Q: What does EAM (force field) give for tetragonal Ag₃Ti₄ (I4/mmm, #139)?
A: The wavenumber of the lowest-lying optical phonon at the Brillouin zone centre (negative if imaginary) is 53.98 cm-1.

Task: estimate the PET-OMat-S+D3(BJ) (machine-learned potential) result for monoclinic Ga₃InSSe₃ (Pm, #6).
Answer: wavenumber of the lowest-lying optical phonon at the Brillouin zone centre (negative if imaginary) 19.00 cm-1